Crystal  Symmetry  System  Method  Remark  Result
amorphous Ga-Zn-O with Ga:Zn = 1:2  -  Zn atom (neighbours O at 1.93, 1.96 and 2.03 Å; H at 1.60 Å; nearest metal Zn at 2.91 Å; 1.6 Å from the defect) at an O vacancy holding two H (charge 0; as two H on metals; the missing O was bonded to 4 Zn; nearest metals Zn at 1.6 Å, Zn at 1.8 Å, Zn at 2.3 Å, Zn at 2.6 Å and Zn at 3.4 Å)  LAK on r2SCAN geometries  such values missed their lab check; a learned potential made the glass  quadrupole coupling C_Q of ⁶⁷Zn 27.9 MHz; field-gradient asymmetry η 0.16
adsorbate-free (100) surface of Si$_{0.5}$Ge$_{0.5}$ with p(2×2)-ordered tilted dimers  -  Zn atom (bonded to 2 C, and to Ge of the surface) of intact adsorbed ZnEt2, areal coverage of 0.82 per square nanometer  HSE06 ΔSCF on r2SCAN+rVV10 geometries  its lab check passed, but had no case like this; one random arrangement of the alloy; its calibration, in a metal, may not carry over; at best metastable, as a reacted form is lower  core-level Zn 2p3/2 binding energy (from the vacuum level of the adsorbate-free surface, calibrated to one measured line) 1026.24 eV
hydroxylated hexagonal La2O3(0001), with 10.0 OH per nm²  -  band of the bend of OH bonded to three La (the highest in wavenumber of 3 such; one mode per cell) at the reacting site after the step O-H* + HfCl4 → O-HfCl3* + HCl, 1.2 nm² cell  PBEsol  not checked against measurements; one of several forms of this termination; the product may have lower forms; rough, from few k-points  infrared intensity (per cell, summed over both in-plane directions) 140 km/mol
amorphous In-Ga-O with In:Ga = 1:5  -  Ga atom (bonded to 4 O; 3.47 Å from the defect) at an O vacancy holding one H (charge -1; as H on metal; the missing O was bonded to 3 Ga; nearest metals Ga at 1.4 Å, Ga at 1.9 Å, Ga at 2.0 Å, Ga at 3.2 Å and Ga at 3.5 Å)  LAK on r2SCAN geometries  such values missed their lab check; a learned potential made the glass; metals trap two of the electrons, and in HSE06 such forms are almost never as stable as charge +1  quadrupole coupling C_Q of ⁷¹Ga -19.2 MHz
the reaction N2H4* → NH2NH* + H* on Mo(321) precovered with 2.7 CH2CHCH2 per nm²  -  1.11 nm² cell  r2SCAN+rVV10//rev-vdW-DF2  not checked against measurements; the layer rearranges into a higher form than its reference, and a lower one may exist  reaction energy (each species adsorbed separately) -1.08 eV
β-Si$_{3}$N$_{4}$(0001) terminated with 6.0 NH$_{2}$ and 6.0 NH groups per nm²  -  reaction N-H* + Ta(NtBu)(NMe2)3 → N-Ta(NtBu)(NMe2)2* + HNMe2 (first ligand exchange), simulation cell of area 1.50 nm²  HSE06-D3(BJ)//r2SCAN+rVV10  not checked against measurements  adsorption energy before reaction (negative if bound) -0.98 eV; reaction energy (from the separated reactants to the separated products) -0.85 eV; reaction energy (from the separated reactants to the adsorbed products, before desorption) -0.85 eV; desorption energy of the gaseous product 0.00 eV
O out-diffusion at the Al/Ir-terminated IrAl(110) surface  -  3 O* per cell, areal density 5.9 nm⁻², weakest-binding O emerging from its minimum-energy site ≤ 2.15 Å deep to its minimum-energy surface site, other O* staying adsorbed  BEEF-vdW on rescaled rev-vdW-DF2 geometries  not checked against measurements; metastable, as a structure with another adatom moved lies lower; the saddle leads to a state with another adatom moved  overall barrier (without zero-point energy) 0.04 eV
OsSi  No. 221  freestanding [111]-oriented nanowire, 0.44 nm in diameter,, modeled as a periodic Os$_{3}$Si$_{3}$ cell of 6 atoms  RPBE on rescaled r2SCAN geometries  -  density of states at the Fermi level 0.947 states/(eV atom)
an extra Hf atom in amorphous HfO2  -  charge +4, mean over cells' lowest sites  r2SCAN  this method missed its lab check; a learned potential made the glass  distance from Hf to its nearest atom 2.01 Å
MgZnO$_{2}$ in space group Pmc2₁ doped to 1.3×10²¹ cm⁻³ with In on the Mg sublattice (6.25% of sites)  -  ordered alloy, neutral dopants in a periodic supercell, undoped r2SCAN lattice parameters, without SOC  LAK on r2SCAN geometries  the same calculation in HSE06 missed its lab check  optical effective mass along a (undoped host with as many electrons in rigid bands) 0.496 m_e; optical effective mass along b (undoped host with as many electrons in rigid bands) 0.514 m_e; optical effective mass along c (undoped host with as many electrons in rigid bands) 0.505 m_e
Mo(OH)Cl$_{4}$_ads + H_ads → MoCl$_{4}$_ads + H$_{2}$O_ads on Mo$_{2}$N(001) (β phase, Mo/N-terminated)  -  -  optB88-vdW//rev-vdW-DF2  the same calculation in rev-vdW-DF2 missed its lab check; only an estimate, as no saddle converged  activation barrier from the separately adsorbed reactants 1.80 eV
In-Ga-Zn oxide (amorphous, 10:1:1 metal atomic ratio)  -  In atom (neighbours O at 2.10, 2.17, 2.18, 2.20, 2.33 and 2.49 Å; nearest metal Zn at 3.01 Å; 2.93 Å from the defect) at interstitial H (charge +1; as a hydroxyl; nearest metals Zn at 2.5 Å, In at 2.8 Å, In at 2.9 Å, In at 3.0 Å and In at 3.0 Å)  r2SCAN  not checked against measurements; a learned potential made the glass; the structure isn't a minimum in HSE06; includes a lasting rearrangement of the glass; without the cell's charged background, about 0.2 eV higher per unit of positive charge; with the core hole its sign may differ  initial-state In 1s binding-energy shift (relative to its element's mean in the defect-free film) 0.49 eV; initial-state In 1s binding-energy shift (relative to the same atom without the defect) -0.33 eV
In-Ga-Zn oxide (amorphous, 3:2:1 metal atomic ratio)  -  O atom (bonded to 3 In; 3.09 Å from the defect) at an O vacancy holding two H (charge +2; as one H on metal and a hydroxyl; the missing O was bonded to 3 In and 1 Ga; nearest metals In at 2.1 Å, In at 2.2 Å, Ga at 2.4 Å, In at 2.4 Å and Ga at 3.7 Å)  r2SCAN  not checked against measurements; a learned potential made the glass; without the cell's charged background, about 0.2 eV higher per unit of positive charge; with the core hole its sign may differ  initial-state O 1s binding-energy shift (relative to its element's mean in the defect-free film) -0.83 eV; initial-state O 1s binding-energy shift (relative to the same atom without the defect) 0.33 eV
MgZnO$_{2}$ in space group Pmc2₁ doped to 2.6×10²¹ cm⁻³ with In on the Zn sublattice (12.5% of sites)  -  ordered alloy, neutral dopants in a periodic supercell, undoped r2SCAN lattice parameters, without SOC  TASK on r2SCAN geometries  not checked against measurements  Fermi level above the conduction band edge (undoped host with as many electrons in rigid bands) 1.484 eV; density of states at the Fermi level (undoped host with as many electrons in rigid bands) 3.4e+21 per eV per cm³
cassiterite (SnO$_{2}$)  -  aluminum-on-tin substitution (Al$_{\mathrm{Sn}}$), N↑ − N↓ equivalent to 1 μB at q = 0 and 0 μB at q = -1  HSE06 + one-dimensional multiphonon theory  the carrier changes its orbital on the way; other routes probably dominate; such values missed their lab check badly, and real capture can be far faster  direct multiphonon capture cross-section at 300 K (electron capture at charge 0) 3.2e-21 cm²; direct multiphonon capture cross-section at 150 K (electron capture at charge 0) 1.3e-21 cm²; direct multiphonon capture cross-section at 450 K (electron capture at charge 0) 6.4e-21 cm²; direct multiphonon capture coefficient at 300 K (electron capture at charge 0) 7.9e-14 cm³/s; activation energy of the capture cross-section near 300 K (electron capture at charge 0) 0.04 eV
RhSi  No. 62  carbon diffusing interstitially  r2SCAN+rVV10 on rescaled r2SCAN geometries  not checked against measurements  migration barrier for diffusion in three dimensions (without zero-point energy) 1.28 eV; migration barrier for diffusion in three dimensions (with zero-point energy from r2SCAN) 1.25 eV
cubic CdTe  -  ruthenium-on-cadmium substitution (Ru$_{\mathrm{Cd}}$), N↑ − N↓ equivalent to 4 μB at q = 0 and 3 μB at q = -1  r2SCAN  this method missed its lab check  transition level above valence band (0/-1) 0.91 eV; transition level below conduction band (0/-1) 0.26 eV
adsorbed TDMAHf on an adsorbate-free GaP(110) surface  -  molecularly adsorbed at 0.80 per nm²  r2SCAN+rVV10  -  net Bader charge on the adsorbate 0.16 e; vacuum level shift on adsorption -1.34 eV
amorphous Ga-Zn oxide (Ga:Zn = 2:1)  -  O atom (bonded to 3 Ga; 2.57 Å from the defect) at interstitial H (charge -1; as H on metal; nearest metals Ga at 1.6 Å, Ga at 2.0 Å, Ga at 2.5 Å, Ga at 3.1 Å and Zn at 3.4 Å)  LAK on r2SCAN geometries  such values missed their lab check; a learned potential made the glass; usually not the lowest form at this charge  quadrupole coupling C_Q of ¹⁷O 5.55 MHz
loss of one I atom from adsorbed AlCl2I to the surface, forming AlCl2* and I*, on Al-terminated Ni2Al3(10-11)  -  -  harmonic transition-state theory on optB88-vdW//rev-vdW-DF2  the same calculation in rev-vdW-DF2 missed its lab check on barriers  log10 of the forward rate constant in s⁻¹ (200 °C) 9.9; log10 of the forward rate constant in s⁻¹ (300 °C) 10.4; log10 of the forward rate constant in s⁻¹ (400 °C) 10.8; log10 of the backward rate constant in s⁻¹ (300 °C, per site at unit coverages) 10.0; log10 of the reaction probability per collision from the gas (300 °C) 0.0
β-Ga$_{2}$O$_{3}$  -  titanium–hydrogen complex (Ti$_{\mathrm{Ga}}$–H$_{\mathrm{i}}$), charge +1, spin 1/2, on the Ga site with 6 O at a mean 2.00 Å, about C1 symmetry, nucleus: Ga with 6 O at 1.93 to 2.09 Å, 3.04 Å from the atom with the most spin  DD-PBE0 on HSE06 geometries  the isotropic part lacks core polarization  isotropic ⁶⁹Ga hyperfine coupling a 122 MHz; axial ⁶⁹Ga hyperfine coupling b (A∥ = a + 2b) 1.58 MHz
fluorinated α-Al2O3(0001), with 15.3 bridging F per nm², then modified (O replaced by 2 F: 2.2 per nm²)  -  recoil ejection of AlF from the surface, one run with AlF recoiling as a unit at an initial 13.36 eV along the outward normal, bound to the surface by 4 Al–F bonds, its Al starting 1.34 Å below the uppermost atom, 1.37 nm² supercell at 0 K  r2SCAN molecular dynamics  -  gain in potential energy (at 7.25 fs) 1.61 eV; gain in potential energy (at 14.82 fs) 3.89 eV; gain in potential energy (at 23.25 fs) 5.79 eV; gain in potential energy (at 35.69 fs) 6.57 eV; gain in potential energy (at 48.05 fs) 7.16 eV; gain in potential energy (at 61.67 fs) 7.51 eV
wurtzite GaN  -  manganese–scandium complex (Mn$_{\mathrm{Ga}}$–Sc$_{\mathrm{Ga}}$), charge 0, spin 2, about Cs symmetry, nucleus: Sc with 4 N at 2.05 to 2.09 Å, part of the defect, 3.17 Å from the atom with the most spin  r2SCAN on HSE06 geometries  transition-metal guests' couplings missed their lab check  isotropic ⁴⁵Sc hyperfine coupling a 0.95 MHz; axial ⁴⁵Sc hyperfine coupling b (A∥ = a + 2b) 0.53 MHz
Ta-doped cubic SrTiO$_{3}$ (Pm-3m) with 6.25% of the Ti sites substituted (1.0×10²¹ cm⁻³)  -  periodic neutral impurities, r2SCAN lattice of the undoped host, spin-orbit coupling neglected  r2SCAN  not checked against measurements; forms that distort the whole host were lower  shift on doping of the lowest level into which the valence band edge splits -0.178 eV; spectral weight of the lowest level into which the valence band edge splits 11 %; shift on doping of the second-lowest level into which the valence band edge splits -0.060 eV; spectral weight of the second-lowest level into which the valence band edge splits 88 %